Computed values

Compound & Symmetry & System & Functional & Remark & Result \\
\hline
anatase (titanium(IV) oxide) & - & H–Al complex ($\mathrm{H_{i}}$–$\mathrm{Al_{Ti}}$), charge 0, atom: O with 1 H at 0.98 Å, 1 Al at 1.96 Å and 2 Ti at 2.10 to 2.22 Å, 1.0 Å from the defect & PBEsol ΔSCF on r²SCAN geometries & such values missed their lab check & O 1s XPS chemical shift relative to the defect-free host 1.66 eV \\
thermal ALD of NiSi2 on Si-terminated NiSi2(111) from Ni(CO)4, then SiH3CH3 & - & doses: 10 Pa for 2 s then 100 Pa for 10 s, with 5 s purges & a mean-field microkinetic model on r²SCAN+rVV10//rev-vdW-DF2 (worse than guessing on published processes) & this model missed its lab check; growth from the precursor alone may be false; the model has no sink for the precursor's carbon, so any that stays limits growth; saturation is unsure, as dense layers rebuild the surface; no growth of NiSi2, with solid SiC favoured; that may be false, as this functional puts deposition too far uphill; not yet steady & net GPC (Ni, 200 °C) 0.00 atoms/nm²; net GPC (Si, 200 °C) 0.00 atoms/nm²; net GPC (Ni, 300 °C) 0.0069 atoms/nm²; net GPC (Si, 300 °C) 0.014 atoms/nm² \\
H/Si(100)-(2×1) (1 ML, one H per dimer atom) & - & Mo atom (in Cl2HMoO; bonded to O, H and 2 Cl, and to Si of the surface) of reacted MoO2Cl2 (split into Cl2HMoO (with H from the slab, on Si) and O (on Si)), θ = 0.85 nm⁻² & HSE06 ΔSCF on r²SCAN+rVV10 geometries & its lab check passed, but had no case like this; its calibration, in a metal, may not carry over; other products may be lower; less sure, as electrons probably drifted into a level that the hole pulls down; functionals disagree widely; less sure for a transition metal in a compound & Mo 3d5/2 BE (vs. E$_{vac}$ of the adsorbate-free surface, one-point calibration to experiment) 235.47 eV \\
gas-phase fragmentation of the SiBrI$_2$⁻ anion to Br⁻ and neutral SiI$_2$ & - & - & ωB97M-V//ωB97X-D3(BJ) & not checked against measurements & dissociation energy D_0 2.20 eV \\
α-aluminium oxide & - & vacancy–C complex ($\mathrm{V_{Al}}$–$\mathrm{C_{Al}}$), charge -2, C3 symmetry, local vibrational mode: the 2nd highest of 2, mostly of atoms other than the defect's C & PBEsol at r²SCAN's lattice & its lab check passed, but had no case like this & harmonic frequency 1077 1/cm \\
amorphous InGaZnO4 with 6.9 OH per nm² & - & etch step *Ga + *OH + HF(g) + HF(g) → *Ga-F + HF(g) + H2O(g) (HF turning OH into H2O, with a second HF as the proton's relay, with its F going to Ga), 1.16 nm² cell & r²SCAN+rVV10 & not checked against measurements; one patch of a glass that a learned potential made; the product is barely a minimum; the surface is metastable, as it has a lower form & ΔE from separated reactants to adsorbed products, prior to desorption -1.94 eV; total desorption energy of both volatile products 1.60 eV \\
3R-molybdenum(IV) sulfide & - & Sn-for-Mo substitution ($\mathrm{Sn_{Mo}}$) & r²SCAN+rVV10 with HSE06 band edges & - & (2−/−) thermodynamic transition level above the valence band edge 0.92 eV; (2−/−) thermodynamic transition level below the conduction band edge 0.51 eV \\
aluminium & Fm$\bar{3}$m & Ti-F complex (substitutional Ti and off-center substitutional F on two Al sites), 108-site cell, d$_{pair}$ = 3.52 Å, site-to-site distance 3.99 Å, 2 host neighbors in common, CN(F–Al) = 3 & DFT (r2SCAN) & - & change in relaxation volume upon pair formation 0.2 Å3; maximum host-atom displacement 0.19 Å; QTAIM atomic charge q(Ti) 0.91 e; d$_{min}$(Ti-Al) 2.78 Å; Ti off-site displacement 0.05 Å; QTAIM atomic charge q(F) -1.05 e \\
extra aluminum atom in H-free silicon oxycarbide glass containing 9% C & - & q = +1, E$_F$ = E$_g$/2 above the VBM, average of the lowest-energy sites of all cells & DD-PBE0 on r²SCAN geometries & not checked against measurements; the glass is a bond-switching model; the glass settled further in some cells & solution energy relative to an isolated Al atom -3.20 eV \\
surface reaction NHNH_ads → NHN_ads + H_ads on HfN(100), Hf/N termination & - & - & RPBE//rev-vdW-DF2 & the program warned about an electronic state & E$_a$ from the adsorbed reactant 1.33 eV; apparent activation energy relative to the gas-phase reactant -1.09 eV \\
atomic H adsorbed on Rh(111) precovered with 2.5 acac per nm² & - & 1.57 nm² cell, acac: acetylacetonate & rev-vdW-DF2 & - & minimum bond length from adsorbed-species hydrogen to surface rhodium 1.82 Å \\
Ruddlesden-Popper Sr4Ti3O10 with 2 Al for Ti and 1 O vacancy in 2 formula units & - & lowest arrangement found, stress-free, space group Amm2 & DD-PBE0 on r²SCAN+rVV10 geometries & not checked against measurements & calculated band gap E$_g$ 3.3 eV \\
aqueous cleavage of the Si-O bond of SiF3-OAs(OH)2 (a cluster model of arsenic-doped oxide) by F⁻ & - & plus 3 explicit H2O, etchant conc. 1 M, proceeding associatively & ωB97M-V/C-PCM//B3LYP-D4 & this method missed its lab check; the change with temperature is unreliable & log10 k (Eyring, per bond, k in s⁻¹, 80 °C, 1 M etchant) 5.7 \\
bare RuAl(110) & - & Cl atom (in Cl4Ta; bonded to Ta, and to 2 Ru of the surface) of reacted TaCl5 (split into Cl4Ta (on Al and Ru) and Cl (on Al and Ru)), coverage 1.00 per nm² & RPBE ΔSCF on r²SCAN+rVV10 geometries & not checked against measurements; other products may be lower & chemical shift ΔE$_b$ of the Cl 2p3/2 photoelectron line against its mean position for the different Ta-bonded Cl atoms in TaCl$_5$ vapour, on adding the substrate's work function before adsorption -2.50 eV \\
magnesium monoxide & Fm$\bar{3}$m & cleavage fracture on (211) planes, for a stepped cleave in a cell measuring 5.93 by 7.27 Å & DFT (r2SCAN) & not checked against measurements & ideal work of separation to form two relaxed surfaces in the most favorable configuration found with r2SCAN 4.60 J/m² \\
gaseous Zr(NMe2)3(Me-amd) & - & Me-amd: N,N'-dimethylacetamidinato & PBE0-D3(BJ) & - & shortest Zr-N bond in the coordination sphere of the central atom 2.034 Å; maximum Zr-N distance between the central atom and its ligands 2.320 Å; intrinsic atomic orbital charge on the central Zr 1.41 e; atoms-in-molecules (AIM) charge of the central Zr atom 2.45 e \\